MS-B86bl gives Nb<sub>2</sub>CN (110) (Cmc2<sub>1</sub>) (4.1-Å-thick slab) an electron work function of 2.55 eV.
DFT-HSE06 gives FrCdI<sub>3</sub> (001) (C2/m) (6.1-Å-thick slab) a calculated E<sub>gap</sub> of 4.42 eV.
PET-MAD-S 1.6+D3(BJ) (machine-learned potential) gives SrHN (I4mm) a C<sub>44</sub> of 17.26 GPa and a Voigt-Reuss-Hill Poisson ratio ν<sub>VRH</sub> of 0.259.
DFT-r2SCAN gives PtAuGa<sub>2</sub> (Pmc2<sub>1</sub>) a V/N of 16.7 Å^3/atom.
DFT (LDA) gives the (100) surface of Ti2VSi2Ge (Cmmm) (10.6 Å film) an electronic DOS in a window of about ±0.2 eV centered on the Fermi energy of 0.692 states/eV per atom.
WC predicts that the (001) surface of Ba2NiO4 (I4/mmm) (12.9 Å film) (remark: doubtful: it includes the strain energy of another functional's geometry) has an E<sub>surf</sub> of 0.36 J/m^2.
r2SCAN+D3(BJ) gives Ga substituting for Si in reidite (ZrSiO4) (I41/a) (1 in 10) a calculated width of the largest electronic gap close to E<sub>F</sub> of 4.678 eV and a calculated HOMO-LUMO gap of 0.000 eV. Measurements on undoped ZrSiO4 (phase not stated) find a band gap of 6.5 eV.
DFT-HSE06 predicts that the (001) surface of SrNiO3 (Pnma) (10.7 Å film) (remark: doubtful) has a calculated smallest direct gap of 0.794 eV.
DFT-r2SCAN predicts that a neutral Sr vacancy (site 2 of 2) in SrBiO3 (R3) (30-atom cell) (remark: doubtful: the moment doesn't fit the electron count, so bands are partly filled on this k-mesh) has a net spin magnetisation per cell of 0.875 Bohr magnetons and a largest on-site spin moment of 0.135 Bohr magnetons.
rVV10 gives IrRhGe<sub>4</sub> (I4<sub>1</sub>/amd) an electronic DOS in a window of about ±0.4 eV centered on the Fermi energy of 0.419 states/eV per atom.
DFT-HSE06 gives Ti<sub>3</sub>GaC (110) (C2/m) (11.8-Å-thick slab) an electron work function of 2.98 eV.
DFT-HSE06 predicts that ordered Cd<sub>0.2</sub>Zn<sub>0.8</sub>Se<sub>0.2</sub>Te<sub>0.8</sub> (11-20) (R3m) (8.6-Å-thick slab) has an ionisation energy of 5.85 eV.
r2SCAN+SOC gives Na<sub>2</sub>ThAs<sub>2</sub> (10-11) (P-3m1) (13.7-Å-thick slab) an ionisation energy of 4.51 eV.
DFT-HSE06 predicts that Sb replacing Si in Ag<sub>2</sub>ZnSiTe<sub>4</sub> (I-4) (x_Sb = 12.5%) has a calculated width of the largest electronic gap close to E<sub>F</sub> of 0.363 eV, a net spin magnetisation per cell of 1 Bohr magnetons and a largest on-site spin moment of 0.115 Bohr magnetons.
DFT (LDA) gives Fe<sub>7</sub>Co<sub>2</sub> (0001) (P-3m1) (21.8-Å-thick slab) an electronic DOS in a window of about ±0.2 eV centered on the Fermi energy of 0.928 states/eV per atom, a spin polarization near E<sub>F</sub> of -9.63 % and a largest on-site spin moment of 2.784 Bohr magnetons.
DFT-HSE06 predicts that Ba<sub>3</sub>Ag<sub>4</sub>Sn<sub>2</sub> (010) (C2/m) (7.2-Å-thick slab) has a calculated E<sub>gap</sub> of 0.00 eV.